According to r2SCAN + Boltzmann transport with a constant mean free path, orthorhombic Pd5Ga3 intermetallic (space group #55) (r²SCAN geometry, c < a < b setting) (remark: this method missed its lab check) has an apparent charge-carrier density from the modulus of the mean Hall constant at 295 K of 1.76 ×10²² cm⁻³ and a Hall mobility per nanometre of carrier mean free path (T = 295 K) of 2.02 cm2/V·s. According to a collision-limit estimate on CCSD(T)//PBE0-D3(BJ), the gas-phase reaction GaCl2(OMe) → GaCl2 + OMe (remark: not checked against measurements) has a log10 of an upper bound on the high-pressure rate constant in s⁻¹ at 200 °C of -22.2, a log10 of an upper bound on the high-pressure rate constant in s⁻¹ at 300 °C of -15.1 and a log10 of an upper bound on the high-pressure rate constant in s⁻¹ at 400 °C of -10.1. At the r2SCAN with HSE06 band edges level, interstitial Ni in HfO2 (space group Pca21) (remark: a lower state may be missing; a further charge may be stable) shows a lowest value of q among the stable charge states of -2 e. According to DD-r2SCAN, Re on Si's site in 4H-SiC (space group P63mc) (on the quasi-cubic site of Si, net spin 1 μB at charge +2 and 2 μB at charge +1) has a mass-weighted displacement ΔQ between charge states +2 and +1 of 0.58 amu^½ Å and a peak atomic displacement for the +2/+1 charge-state pair of 0.06 angstrom.